Formula; Space group; System; Method; Result; experiment
2H-SiC; P63mc; +2.4% biaxial strain in the (10-10) plane, other dimensions held; DFT (PBEsol); wavenumber of the lowest-lying optical phonon at the Brillouin zone centre (negative if imaginary) 252.8 cm-1; -
ordered ZnS0.2Te0.8; #160; -; PET-OMat-S (machine-learned potential); wavenumber of the lowest-lying optical phonon at the Brillouin zone centre (negative if imaginary) 28.44 cm-1; -
Al3 Co1 Ru2; #47; -; DFT (PBE); wavenumber of the lowest-lying optical phonon at the Brillouin zone centre (negative if imaginary) 81.78 cm-1; -
C2 Si1 Ti1; #186; uniaxial [0001] strain of +3%; DFT (PBE); wavenumber of the lowest-lying optical phonon at the Brillouin zone centre (negative if imaginary) 73.75 cm-1; -
Cd1 P4 Pd1; #7; -; PET-MAD-S 1.6 (machine-learned potential); wavenumber of the lowest-lying optical phonon at the Brillouin zone centre (negative if imaginary) 60.73 cm-1; -
Mg5Se2Te3; R3m; -; PET-MAD-S 1.6 (machine-learned potential); wavenumber of the lowest-lying optical phonon at the Brillouin zone centre (negative if imaginary) 28.62 cm-1; -
FeCo2Pd; P-6m2; -; PET-OMat-S (machine-learned potential); wavenumber of the lowest-lying optical phonon at the Brillouin zone centre (negative if imaginary) 74.73 cm-1; -
ordered In0.8Ga0.2P; #160; -; PET-MAD-S 1.6 (machine-learned potential); wavenumber of the lowest-lying optical phonon at the Brillouin zone centre (negative if imaginary) 40.02 cm-1; -
tungsten dioxide; #194; -; optB88-vdW; wavenumber of the lowest-lying optical phonon at the Brillouin zone centre (negative if imaginary) -51.23 cm-1; -
gray selenium (Se); -; ε_biax = -0.8% in the (10-10) plane; PBE+D3(BJ); wavenumber of the lowest-lying optical phonon at the Brillouin zone centre (negative if imaginary) 129.5 cm-1; -
ordered Sn0.1875Si0.3125Ge0.5; #8; 50% unlike-species pairs, Cm ordering; PET-OMat-S (machine-learned potential); wavenumber of the lowest-lying optical phonon at the Brillouin zone centre (negative if imaginary) 44.81 cm-1; -
hexagonal La2O3; P-3m1; -3% biaxial strain in the (0001) plane, other dimensions held; DFT (PBEsol); "wavenumber of the lowest-lying optical phonon at the Brillouin zone centre (negative if imaginary) 111.3 cm-1; relative permittivity ε_r (electronic contribution, averaged over directions) 4.928"; unstrained La2O3 (P-3m1): electronic permittivity 4 (from refractive index squared)